When the (112̄0) surface plane of double perovskite La₂FeCoO₆ (No. 148) (5.4 Å thick film) is calculated with PBEsol, the largest spin moment on one atom is 2.713 μB.
When a neutral Ti-on-Na antisite defect (Ti_Na) in Na₂TiF₆ (No. 162) (27-atom supercell) is calculated with r2SCAN (remark: doubtful: the run may have ended in a false, metastable or unconverged electronic or spin state), the largest spin moment on one atom is 0.896 μB.
When Zr₃US₄Se₄ (No. 6) is calculated with HSE12s, the largest spin moment on one atom is 1.862 μB.
We ran HSE06 on the (100) surface plane of AgNiO₂ (No. 12) (15.6 Å thick film) and found that its largest spin moment on one atom is 0.895 μB.